First-principles data

dissociation of Ru(C<sub>6</sub>H<sub>6</sub>)(chd)* into Ru(cyclo[CCHCHCHCHCH])(chd)* and H* on Ru(10-15) predosed with 5.9 CO per nm², 1.69 nm² cell, chd: 1,3-cyclohexadiene / harmonic transition-state theory on optB88-vdW//rev-vdW-DF2 (remark: the same calculation in rev-vdW-DF2 missed its lab check on clean surfaces' barriers; any barrier to entering the layer is left out; may be too fast, as any rise to the separated fragments isn't counted) / log10 of the probability of reaction per impinging gas molecule at 300 °C, provided the layer does not block it 0.0
(CH3)2NNH2(ads) → CH3N(CH2)NH2(ads) + H(ads) on Mo(110) at a (CH3)3CN precoverage of 2.9 nm⁻², A = 1.75 nm² / harmonic transition-state theory on r2SCAN+rVV10//rev-vdW-DF2 (remark: the same calculation in rev-vdW-DF2 missed its lab check on clean surfaces' barriers; any barrier to entering the layer is left out; may be too fast, as any rise to the separated fragments isn't counted) / log10 of the probability of reaction per impinging gas molecule at 300 °C, provided the layer does not block it -2.7
the reaction Ir(EtCp)(cod)* → Ir(EtCp)* + cod* on Ir(211) precovered with 7.7 NH per nm², 1.82 nm² cell, cod: 1,5-cyclooctadiene / harmonic transition-state theory on r2SCAN+rVV10//rev-vdW-DF2 (remark: the same calculation in rev-vdW-DF2 missed its lab check on clean surfaces' barriers; the path may rise further; only an estimate, as no saddle converged; may be too fast, as any rise to the separated fragments isn't counted) / log10 of the probability of reaction per impinging gas molecule at 300 °C, provided the layer does not block it -15.1
Co(CO)<sub>3</sub>(NO)* dissociation to Co(CO)<sub>3</sub>* and NO* on the Si-terminated CoSi<sub>2</sub>(111) surface at a precoverage of 5.4 Co nm⁻², simulation cell of 1.12 nm² in the surface plane / harmonic transition-state theory on optB88-vdW//rev-vdW-DF2 (remark: the same calculation in rev-vdW-DF2 missed its lab check on clean surfaces' barriers; may be too fast, as any rise to the separated fragments isn't counted) / reactive sticking coefficient at 300 °C (log10) 0.0
reaction Rh(MeCp)(chd)* → Rh(MeCp)* + chd* on Rh(211) precovered with 11.2 H per nm², 1.78 nm² cell, chd: 1,3-cyclohexadiene / harmonic transition-state theory on optB88-vdW//rev-vdW-DF2 (remark: the same calculation in rev-vdW-DF2 missed its lab check on clean surfaces' barriers; DFT didn't follow the whole path; an earlier saddle may be higher; may be too fast, as any rise to the separated fragments isn't counted) / log10 of the probability of reaction per impinging gas molecule at 300 °C, provided the layer does not block it 0.0
WCl<sub>6</sub>(ads) → WCl<sub>5</sub>(ads) + Cl(ads) on Si-terminated tetragonal WSi<sub>2</sub>(112), CH<sub>3</sub>-precovered at 4.8 nm⁻², simulation cell of 1.24 nm² in the surface plane / harmonic transition-state theory on r2SCAN+rVV10//rev-vdW-DF2 (remark: the same calculation in rev-vdW-DF2 missed its lab check on clean surfaces' barriers; the barrier may be too high, as the path starts above the reactants' lowest state; the layer rearranges into a higher form than its reference, and a lower one may exist; any barrier to entering the layer is left out) / log10 of the probability of reaction per impinging gas molecule at 300 °C, provided the layer does not block it -0.5
reaction SiH3CH3* → CH3* + SiH3* on Si-terminated MnP-type RhSi(011) (axes b < a < c) precovered with 8.8 CH3 per nm², simulation cell of 1.58 nm² in the surface plane / harmonic transition-state theory on RPBE//rev-vdW-DF2 (remark: the layer has a lower arrangement that the search missed; counts from the reactant's rearranged layer; the top may be too high, as its layer is in a higher form than the reactant's; the search may have missed a lower arrangement of the layer; only an estimate, as no saddle converged) / log10 of the probability of reaction per impinging gas molecule at 300 °C, provided the layer does not block it -42.4
reaction AlCl3* → AlCl2* + Cl* on Al-terminated γ-TiAl(110) precovered with 8.8 CH3 per nm², simulation cell of 1.37 nm² in the surface plane / harmonic transition-state theory on r2SCAN+rVV10//rev-vdW-DF2 (remark: the same calculation in rev-vdW-DF2 missed its lab check on clean surfaces' barriers; the layer has a lower arrangement that the search missed; the surface itself rearranges; counts from the reactant's rearranged layer; the search may have missed a lower arrangement of the layer; may include a further rebuilding of the surface; the layer is metastable; any barrier to entering the layer is left out; no saddle, and the path may rise further; the slab's lower magnetic state isn't used; may be too fast, as any rise to the separated fragments isn't counted) / log10 of the probability of reaction per impinging gas molecule at 300 °C, provided the layer does not block it 0.0
elementary step AlCl3* → AlCl2* + Cl* on Al3Sc(111) (Al/Sc termination, I precoverage 5.2 nm⁻²), A = 1.16 nm² / harmonic transition-state theory on optB88-vdW//rev-vdW-DF2 (remark: the same calculation in rev-vdW-DF2 missed its lab check on clean surfaces' barriers; the saddle has no imaginary mode on a rigid slab; the layer rearranges into a higher form than its reference, and a lower one may exist; any barrier to entering the layer is left out; may be too fast, as any rise to the separated fragments isn't counted) / log10 of the probability of reaction per impinging gas molecule at 300 °C, provided the layer does not block it 0.0
reaction Ni(tmeda)Cl2* → Ni(tmeda)Cl* + Cl* on Ni/Si-terminated NiSi(111) precovered with 2.6 N(CH3)2 per nm², 1.54 nm² cell, tmeda: tetramethylethylenediamine / harmonic transition-state theory on optB88-vdW//rev-vdW-DF2 (remark: the same calculation in rev-vdW-DF2 missed its lab check on clean surfaces' barriers; the barrier may be too high, as the path starts above the reactants' lowest state; any barrier to entering the layer is left out; may be too fast, as any rise to the separated fragments isn't counted) / log10 of the probability of reaction per impinging gas molecule at 300 °C, provided the layer does not block it -0.6
RuCl4* → RuCl3* + Cl* over RuSi(110) in the CsCl structure type, Ru/Si-terminated, carrying 16.5 Ru/nm², A = 0.97 nm² / harmonic transition-state theory on rev-vdW-DF2 (remark: this method missed its lab check on clean surfaces' barriers; the program warned about an electronic state; may be too fast, as any rise to the separated fragments isn't counted) / reactive sticking coefficient at 300 °C (log10) 0.0
the reaction Ni(iPr-amd)2* → Ni(CH3CH(CH3)NC(CH3)NC(CH3)CH3)(iPr-amd)* + H* on Al/Ni-terminated NiAl(110) precovered with 2.4 CH3 per nm², 1.64 nm² cell, iPr-amd: N,N'-diisopropylacetamidinate / harmonic transition-state theory on RPBE//rev-vdW-DF2 (remark: the barrier may be far too high, as the path may not begin at the reactant's lowest pose; the surface itself rearranges; any barrier to entering the layer is left out; may be too fast, as any rise to the separated fragments isn't counted) / log10 of the probability of reaction per impinging gas molecule at 300 °C, provided the layer does not block it -24.5
SiH<sub>2</sub>Cl<sub>2</sub>* dissociation to SiH<sub>2</sub>Cl* + Cl* on the (111) face of Si-terminated NiSi<sub>2</sub> carrying 1.7 PF<sub>3</sub> per nm², simulation cell of 1.15 nm² in the surface plane / harmonic transition-state theory on rev-vdW-DF2 (remark: this method missed its lab check on clean surfaces' barriers; any barrier to entering the layer is left out; only an estimate, as no saddle converged) / log10 of the probability of reaction per impinging gas molecule at 300 °C, provided the layer does not block it -4.6
the reaction HCl* → Cl* + H* on Si-terminated IrSi(011) (axes b < a < c) precovered with 8.9 Cl per nm², 1.57 nm² cell / harmonic transition-state theory on rev-vdW-DF2 (remark: this method missed its lab check on clean surfaces' barriers; any barrier to entering the layer is left out) / log10 of the probability of reaction per impinging gas molecule at 300 °C, provided the layer does not block it -2.3
the reaction Al(C2H5)3* → Al(C2H5)2* + C2H5* on Al-terminated Al3Ta(110) precovered with 7.2 CH3 per nm², 1.4 nm² cell / harmonic transition-state theory on rev-vdW-DF2 (remark: this method missed its lab check on clean surfaces' barriers; the layer has a lower arrangement that the search missed; only an estimate, as no saddle converged; may be too fast, as any rise to the separated fragments isn't counted) / log10 of the probability of reaction per impinging gas molecule at 300 °C, provided the layer does not block it -17.2
the reaction Ti(N(CH3)2)3(Cp)* → Ti(cyclo[CCHCHCHCH])(N(CH3)2)3* + H* on Si/Ti-terminated C54-TiSi2(131) (axes a < b < c) / harmonic transition-state theory on optB88-vdW//rev-vdW-DF2 (remark: the same calculation in rev-vdW-DF2 missed its lab check on barriers; the barrier may be too low, as DFT didn't follow the whole path) / reactive sticking coefficient at 300 °C (log10) 0.0